ordered Rb₀.₄Li₀.₆I (space group C2/m) by PBEsol -> incompressibility 13 GPa